Simulation summary

Calculations on the aqueous cleavage of the Si-O bond of Si(OH)3-OTi(OH)3 (a cluster model of a silicate of Ti) by HF (3 further explicit waters, etchant at 1 mol/L, associative path) with LC-ωPBE-D3(BJ)/SMD//B3LYP-D4 (remark: this method missed its lab check; includes the metal's uptake of water; the metal may hold too few waters; forms with a further bridge, which can be much lower, were left out) yield a relative Gibbs energy of the post-reaction complex (25 °C, separated reactants as zero) of 7.8 kJ mol⁻¹.

Calculations on gaseous CH2NCH2 with ωB97M-V//ωB97X-D3(BJ) (remark: not checked against measurements) yield an AEA of 0.57 eV.

With scalar-relativistic r2SCAN, we obtain for an isolated neutral He–Cl atom pair (lowest-lying state found, unrestricted orbitals) a net number of unpaired spins at a separation of 1.2 Å of 1, a net number of unpaired spins at a separation of 1.3 Å of 1, a net number of unpaired spins at a separation of 1.4 Å of 1, a net number of unpaired spins at a separation of 1.5 Å of 1, a net number of unpaired spins at a separation of 1.6 Å of 1 and a net number of unpaired spins at a separation of 1.8 Å of 1.

Calculations on the 180° polarization domain wall on (21-30) in wurtzite-structure CdSe (stepped IDB* (a kink each 2½ cells), propagating through movement of those kinks, under -3% c-plane biaxial strain) with r2SCAN+rVV10 (remark: not checked against measurements; small changes of the gap are unreliable) yield a calculated band gap (of a single domain, on the supercell's k-mesh) of 0.99 eV, a calculated band gap (with the walls, on the supercell's k-mesh) of 1.03 eV, a VBM position relative to the single-domain VBM of 0.01 eV and a conduction band edge relative to a single domain's of 0.05 eV.

Calculations on L10 CuAu in P4/mmm with RPBE + Boltzmann transport (remark: the same calculation in r2SCAN missed its lab check; the lattice has imaginary phonons at 295 K in one or more functionals) yield an a-axis electron mean free path at 295 K, ρλ/ρ_ph of 24.0 nm, an electron mean free path in the c direction at 295 K, as the ρλ product over the electron-phonon resistivity of 26.0 nm, an a-axis electron mean free path at 295 K (current-weighted average) of 25.7 nm and a current-weighted electron mean free path along the c axis at 295 K of 27.1 nm.

With r2SCAN+rVV10, we obtain for Cu_5/H:Si(100)-(2×1), each dimer atom singly H-capped (most stable three-dimensional or standing geometry) a shortest Cu-Cu internuclear distance in the cluster of 2.28 Å, a distance to the nearest surface H atom of 1.58 Å, a cluster net charge from Bader analysis of -0.20 e, a Σm_Hirshfeld over the cluster atoms (spin only) of 0.5 μ_B and a metal–support adhesion energy of the whole cluster, with the free cluster held in its adsorbed shape (positive if bound) of 4.91 eV.

Calculations on the gas-phase reaction SiH2Cl2 + HI → SiHCl2I + H2 with ωB97X-D3(BJ) yield a length of the newly formed Si–I bond in the first product of 2.40 Å, a Mayer bond index for the Si-I bond formed in the first product of 1.21, a Hirshfeld charge q(Si) in the first product of 0.30 e, a distance between the two newly bonded H atoms in the second product of 0.76 Å and a Mayer bond order of the new H-H bond in the second product of 1.00.

Calculations on an O vacancy near the interface of amorphous SiO2 on amorphous InGaZnO4 (3.1 Å into the amorphous InGaZnO4 from interface 2, total charge +1, reaction: H in the O vacancy → the vacancy + H on a nearby anion) with HSE06 + transition-state theory with a kT/h prefactor (remark: one path at one site in one model; the products have a lower arrangement; not checked against measurements) yield a log10 of the ZPE-corrected reverse rate constant in s⁻¹ at 125 °C of 6.8 and a log10 of the ZPE-corrected reverse rate constant in s⁻¹ at 400 °C of 9.5.

With r2SCAN ΔSCF on r2SCAN+rVV10 geometries, we obtain for an O atom (bonded to Ru, and to 3 Cu of the surface; one of 3 alike) of intact adsorbed RuO4 on bare Cu(111) (coverage 1.14 per nm²) (remark: its lab check passed, but had no case like this) an O 1s core-electron binding energy (CEBE) from E_F on a scale anchored to one measured line of 529.66 eV.

With r²SCAN, we obtain for c-Ge (Fd-3m) at a substitutional Ga doping level of 8.1×10²⁰ cm⁻³ (atomic fraction 1.85%) (periodic charge-neutral doping, pristine r2SCAN lattice constants, SOC not included, using the L-valley conduction band edge) (remark: not checked against measurements) a free-hole density normalized to the dopant density (p/N_dop) of 1.

With optB88-vdW//rev-vdW-DF2, we obtain for the reaction Co(CH2CHCH2)(CO)3(g) + SiH3CH3(g) → CoSi(s) + C2H4(g) + C2H2(g) + 3 CO(g) + 5/2 H2(g) (remark: this method missed its lab check, putting depositions too far uphill) an electronic energy of reaction of 4.51 eV, a Gibbs free energy change at 200 °C for gaseous reactants and products each at 1 bar of 0.53 eV, a Gibbs free energy change at 300 °C for gaseous reactants and products each at 1 bar of -0.20 eV and a Gibbs free energy change at 400 °C for gaseous reactants and products each at 1 bar of -0.92 eV.

Calculations on the aqueous cleavage of the Ge-H bond of Ge(SiH3)F2-H (a cluster model of SiGe) by water (3 further explicit waters, in pure water, associative path) with B3LYP-D4/C-PCM (remark: this method missed its lab check; ωB97M-V's barriers for Ge and SiGe are far above those from measured etch rates) yield a ΔG(lower → upper point) at T = 25 °C using the barrier-determining pair from ωB97M-V of 119.9 kJ mol⁻¹.

With ωB97M-V/C-PCM//B3LYP-D4 with no outer waters, we obtain for the aqueous-phase ligand substitution step [MoO4]²⁻ + C2H5NO2 ⇄ [MoO3(C2H3NO2)]²⁻ + H2O (ligand, in any protonation state: acetohydroxamate) (remark: not checked against measurements, and ωB97M-V/SMD's mean absolute error on binding constants is 8.1 log units) a log K_eq at 25 °C of 1.8.

With B3LYP-D4/C-PCM, we obtain for the sixth transition state in the aqueous cleavage of the Si-N bond of Si(NH2)2F-NHSiH3 (a cluster model of silicon nitride) by H3PO4 (4 further explicit waters, etchant at 1 mol/L, associative path; at this point: Si-N breaks) an interatomic distance r(Si-N) for the bond to the departing group of 2.975 Å and an imaginary frequency magnitude of 63 cm-1.

With r2SCAN with HSE06 band edges, we obtain for a Co-on-Al substitution in InAl7N8 in Cm (ordered alloy, Wyckoff position 4b, coordinated by 4 N at an average distance of 1.89 Å) (remark: less sure for a partly filled d or f shell; the host's gap may be too narrow; this method missed its lab check) a (+2/+1) thermodynamic transition level above the valence band edge of 0.50 eV, a (+2/+1) thermodynamic transition level below the conduction band edge of 4.03 eV, a (+1/0) thermodynamic transition level above the valence band edge of 1.05 eV, a donor ionization energy (+1/0) of 3.48 eV, an acceptor ionization energy (0/−1) of 2.48 eV and a (0/−1) thermodynamic transition level below the conduction band edge of 2.06 eV.

Calculations on an isolated neutral S–Y atom pair (most stable electronic state found, E = 0 for the dissociated atoms) with scalar-relativistic CCSD(T) (remark: not checked against measurements) yield an E_int at R = 2 Å of -3.954 eV.